DFT results

[Boltzmann transport at a constant relaxation time (r²SCAN's bands fitted to HSE06's, with spin-orbit coupling)] MgTe (P-6m2): complexity factor with 10²⁰ holes per cm³ at 600 K = 4.9
[Boltzmann transport at a constant relaxation time (r²SCAN's bands fitted to HSE06's, with spin-orbit coupling)] WSc2B6 (P6/mmm, hexagonal): complexity factor with 10²⁰ holes per cm³ at 600 K = 5.2